{"compound": "TiV2O7", "space_group": "P-1", "method": "r²SCAN+U", "net magnetic moment [μB per atom]": 0.00}